Simulation summary

DFT (PBEsol) gives rhombohedral Mg3VNi4 [#166] (-2.4% uniaxial strain along [11-20]) an average volume per atom of 13.0 Å³ per atom.
DFT (r2SCAN) predicts that orthorhombic RuPt4NiSi4 [#38] has an average volume per atom of 14.3 Å³ per atom.
GAM gives double perovskite Cs2CuSbCl6 a second-order elastic constant C11 of 34.74 GPa, a second-order elastic constant C12 of 11.85 GPa, a second-order elastic constant C13 of 28.92 GPa, a second-order elastic constant C33 of 26.10 GPa and a second-order elastic constant C44 of 12.00 GPa.
DFT (r2SCAN) gives rhombohedral KScSSe [#160] a G_VRH of 31.67 GPa, a Young's modulus (Voigt–Reuss–Hill average) of 78.22 GPa, a second-order elastic constant C11 of 97.51 GPa, a second-order elastic constant C12 of 27.21 GPa and a second-order elastic constant C13 of 26.55 GPa.
hybrid DFT (HSE06) predicts that KAc2OsSe6 [Fm-3m] has a magnetic moment per atom of 0.30 Bohr magnetons per atom.
HISS predicts that monoclinic C7H4Cl2O [#4] (+3% biaxial strain in the (001) plane) has a calculated lowest direct bandgap of 4.325 eV.
LAK gives Mg4HfAg5 [P4/mmm] an electronic DOS in a window of about ±0.2 eV centered on the Fermi energy of 0.450 states/eV per atom.
WC predicts that BaBi2Ta2O9 [I4/mmm] (remark: doubtful: it includes the strain energy of another functional's geometry) has a formation energy per atom of -2.40 eV atom⁻¹.
DFT (PBEsol) gives orthorhombic Ti3WO8 [#71] (remark: doubtful) an average volume per atom of 10.6 Å³ per atom.
r²SCAN+D3(BJ) gives monoclinic C2HCl5 [#14] a me* of 2.55 m_0.
r²SCAN+rVV10 gives SnPt3S8 [C2/m] (+1.2% biaxial strain in the (100) plane) a unit cell dimension a of 22.06 Å, a b-axis lattice constant of 3.621 Å, a lattice parameter c of 6.263 Å, a ρ of 6.643 g/cm³, a mean nearest-neighbour distance of 2.416 Å and a shortest Pt nearest-neighbour distance of 2.400 Å.
DFT (PBEsol) predicts that hexagonal CsIF2 [#194] has a calculated lowest direct bandgap of 2.433 eV.
DFT (r2SCAN) gives B19 TiPd (-3.6% uniaxial strain along [100]) a maximum first-shell Ti–neighbour separation r_max of 2.979 Å and an average lateral strain of 1.390 %.
DFT (r2SCAN) gives tetragonal Pd12AuSn3 [#123] a unit cell dimension a of 4.006 Å, a lattice parameter c of 15.92 Å, a ρ of 11.89 g/cm³ and a mean nearest-neighbour distance of 2.804 Å.
MACE-MPA-0 (machine-learned potential) gives Cd2BiSbO6 [R-3] a second-order elastic constant C44 of 50.05 GPa, a Poisson's ratio (Hill) of 0.305, an isotropic aggregate VP of 4.924 km/s, a polycrystalline transverse sound velocity of 2.609 km/s and a Debye characteristic temperature from elastic data of 358.9 K.
hybrid DFT (HSE06) gives rhombohedral MgCd4S4Te [#160] (+1.2% uniaxial strain along [0001]) an average lateral strain of -0.345 %.